{"formula": "cubic Pt", "sg": "Fm3̄m", "case": "[011] step on the (100) surface, unreconstructed monolayer-high step modeled by a (7 1̄ 1) vicinal slab with 9.7 Å terraces, at the Pt site having 10 neighbors within a radius of 3.32 Å", "xc": "PBEsol", "atomic shift from the bulk-truncated position perpendicular to the vicinal plane (positive toward the vacuum) [Å]": 0.19, "mean bond strain with respect to the bulk crystal [%]": 0.6, "occupied d-band center relative to the Fermi level [eV]": -2.86}